Computed values

1. Mn2Zr2CGe2 (I4/mmm): SevenNet-l3i5 (machine-learned potential) E<sub>f</sub> -0.59 eV per atom
2. Al<sub>4</sub>As<sub>4</sub>Ga<sub>3</sub>N<sub>3</sub> (Imm2, #44): r2SCAN meta-GGA density of electronic states g(E) within roughly 0.4 eV on either side of the Fermi level 0.101 states/eV per atom